Calculated properties

formula	space group	functional	enthalpy of mixing ΔH_mix from the P-3m1 end members PbSnTe2 and PbSnSe2 [meV/atom]
Pb3Sn3Te2Se4	Cm, No. 8	PBEsol	15.45